α-quartz silicon dioxide, pair made of C at the Si position and Na at an interstitial site, charge 0, C1 symmetry, local vibrational mode: the highest of 2, mainly a stretch of O-C / DFT (r2SCAN) / fractional contribution to the kinetic energy of the mode from one oxygen atom located 1.32 Å from the defect carbon: 0.45 / proportion of the vibrational mode's kinetic energy localised on the carbon of the defect: 0.41 / angle of the mode eigenvector to the crystallographic c axis at the defect's carbon atom: 67 deg